We ran HSE06 on Ti₃Pd₂ [P4/mmm] and found that its net magnetic moment μ is 0.4 Bohr magnetons per atom.
When MnFe₂Ni(112̄0) surface [P3m1] (4.9 Å film) is calculated with r²SCAN+rVV10, the net magnetic moment μ is 2.7 Bohr magnetons per atom.
We ran r²SCAN on Fe₂Pt₂Pd₅(0 1 0) surface [C2/m] (5.7 Å film) and found that its net magnetic moment μ is 1.0 Bohr magnetons per atom.
When MnRuIrGe(1 1 0) surface [F4̄3m] (8.5 Å film) is calculated with HSE06, the net magnetic moment μ is 1.0 Bohr magnetons per atom.
We ran PBEsol on Nb₂Co₇(0 0 1) surface [C2/m] (5.8 Å film) and found that its net magnetic moment μ is 0.8 Bohr magnetons per atom.
When FeCoNi₃(1 1 0) surface [I4mm] (5.2 Å film) is calculated with PBEsol, the net magnetic moment μ is 1.3 Bohr magnetons per atom.
We ran HSE06 on Sc₃Ir₂Co(0 1 0) surface [Cmmm] (13.4 Å film) and found that its net magnetic moment μ is 0.2 Bohr magnetons per atom.
We ran r²SCAN on the (100) surface of Na3CrO4 [I-42m] (10.0 Å film) and found that its net magnetic moment μ is 0.1 Bohr magnetons per atom.
When MoCo₈(0 0 1) surface [I4/mmm] (5.2 Å film) is calculated with BEEF-vdW (remark: doubtful), the net magnetic moment μ is 1.2 Bohr magnetons per atom.
When LiNbO3-type LiUO₃ is calculated with LDA+U, the net magnetic moment μ is 0.2 Bohr magnetons per atom.
When the (110) surface of TaCoAl2 [P4/mmm] (12.0 Å film) is calculated with PBEsol, the net magnetic moment μ is 0.1 Bohr magnetons per atom.
We ran r²SCAN on Ca₂Ru₃O₈(1 1 0) surface [C2/m] (14.9 Å film) and found that its net magnetic moment μ is 0.3 Bohr magnetons per atom.
We ran PBEsol on a thin film exposing the (111) face of Pt (platinum) (about 9 Å thick, with Ni for the outermost Pt) and found that its net magnetic moment μ is 0.6 Bohr magnetons per atom.
We ran r²SCAN+D3(BJ) on VSn₂S₅Se [Cm] and found that its net magnetic moment μ is 0.1 Bohr magnetons per atom.
When ScCo₂Sn [P4/mmm] is calculated with r²SCAN+rVV10, the net magnetic moment μ is 0.3 Bohr magnetons per atom. As measured, ScCo2Sn (Fm-3m) has a saturation moment per atom of 0.255 μB (at 4.2 or 5 K).
When In₂CrAlO₆ [R3] is calculated with r²SCAN+SOC, the net magnetic moment μ is 0.3 Bohr magnetons per atom.
We ran r²SCAN+rVV10 on Co₃Ni₂O₈(1 0 0) surface [C2/m] (4.4 Å film) and found that its net magnetic moment μ is 0.5 Bohr magnetons per atom.
We ran r²SCAN on the (001) surface of Rb2CuCl2Br2 [Cmce] (7.1 Å film) and found that its net magnetic moment μ is 0.1 Bohr magnetons per atom.
When a thin film exposing the (101) face of EuRu₂As₂ (about 8 Å thick, with Sb for the outermost As) is calculated with PBEsol+SOC, the net magnetic moment μ is 1.4 Bohr magnetons per atom.
We ran r²SCAN+rVV10 on Fe₄Co₃(0001) surface [R3̄m] (11.3 Å film) and found that its net magnetic moment μ is 2.4 Bohr magnetons per atom.
We ran PBEsol on the (1 0 0) surface plane of Fe₂B (diiron boride) [I4/mcm] (10.0 Å film) and found that its net magnetic moment μ is 1.2 Bohr magnetons per atom.
When Ba₂SrFe₃O₉ [P3̄m1] is calculated with LDA, the net magnetic moment μ is 0.7 Bohr magnetons per atom.
When TlCoBiCl₆(112̄0) surface [P312] (13.4 Å film) is calculated with HSE06, the net magnetic moment μ is 0.3 Bohr magnetons per atom.
We ran HISS on a sheet of Sn2NiF6 [P-3] (2 layers) and found that its net magnetic moment μ is 0.2 Bohr magnetons per atom.